First-principles data

r2SCAN gives Y₃Ni₂MnAl₃ intermetallic in P6̄2m (biaxially strained by -2.25% in the (0001) plane) a density of states within about 0.2 eV of the Fermi level of 0.588 states/eV per atom, a spin polarisation near the Fermi level of 13.95 % and a largest spin moment on one atom of 3.202 μB.
PBEsol gives Al₂B₄As₃PSb₂ in Cm (remark: doubtful) an electron effective mass of 0.32 m_e.